BiCsNa2 (Fm-3m); DFT-LDA; isotropic Poisson ratio (VRH) 0.265; longitudinal wave velocity of the polycrystalline aggregate 2.623 km/s; speed of sound (shear waves, polycrystal) 1.484 km/s; elastic Debye temperature θD 155.2 K
MgMo5Se8 (F-43m); r2SCAN meta-GGA; isotropic Poisson ratio (VRH) 0.365; longitudinal wave velocity of the polycrystalline aggregate 4.900 km/s; speed of sound (shear waves, polycrystal) 2.260 km/s; elastic Debye temperature θD 272.3 K
IrPd7 (Fm-3m); r2SCAN meta-GGA; isotropic Poisson ratio (VRH) 0.366; longitudinal wave velocity of the polycrystalline aggregate 4.713 km/s; speed of sound (shear waves, polycrystal) 2.169 km/s; elastic Debye temperature θD 296.1 K
Ir7Zr (Fm-3m); DFT-LDA; isotropic Poisson ratio (VRH) 0.253; longitudinal wave velocity of the polycrystalline aggregate 5.550 km/s; speed of sound (shear waves, polycrystal) 3.191 km/s; elastic Debye temperature θD 434.1 K
Ge2NbO6 (P-31m); DFT (PBEsol); isotropic Poisson ratio (VRH) 0.279; longitudinal wave velocity of the polycrystalline aggregate 8.081 km/s; speed of sound (shear waves, polycrystal) 4.477 km/s; elastic Debye temperature θD 685.2 K
Au5La (F-43m); vdW-DF-C09; isotropic Poisson ratio (VRH) 0.369; longitudinal wave velocity of the polycrystalline aggregate 3.660 km/s; speed of sound (shear waves, polycrystal) 1.668 km/s; elastic Debye temperature θD 207.4 K
CdCu4Zr (F-43m); DFT (PBEsol); isotropic Poisson ratio (VRH) 0.295; longitudinal wave velocity of the polycrystalline aggregate 5.162 km/s; speed of sound (shear waves, polycrystal) 2.786 km/s; elastic Debye temperature θD 383.9 K
PbSnS3 (Pm-3m), at 12 GPa; DFT-LDA; isotropic Poisson ratio (VRH) 0.329; longitudinal wave velocity of the polycrystalline aggregate 5.275 km/s; speed of sound (shear waves, polycrystal) 2.663 km/s; elastic Debye temperature θD 322.4 K
LaLi5 (F-43m); DFT (PBEsol); isotropic Poisson ratio (VRH) 0.268; longitudinal wave velocity of the polycrystalline aggregate 3.838 km/s; speed of sound (shear waves, polycrystal) 2.160 km/s; elastic Debye temperature θD 253.3 K
NaBaZnSb (F-43m); HSE06 hybrid DFT; isotropic Poisson ratio (VRH) 0.298; longitudinal wave velocity of the polycrystalline aggregate 3.002 km/s; speed of sound (shear waves, polycrystal) 1.611 km/s; elastic Debye temperature θD 169.1 K
Al10NbRu2TaTi2 (I4/mmm); MACE-MPA-0 (machine-learned potential); isotropic Poisson ratio (VRH) 0.389; longitudinal wave velocity of the polycrystalline aggregate 6.040 km/s; speed of sound (shear waves, polycrystal) 2.577 km/s; elastic Debye temperature θD 347.9 K
O6Sr2TaZr (Fm-3m); HSE06 hybrid DFT; isotropic Poisson ratio (VRH) 0.300; longitudinal wave velocity of the polycrystalline aggregate 6.679 km/s; speed of sound (shear waves, polycrystal) 3.572 km/s; elastic Debye temperature θD 497.7 K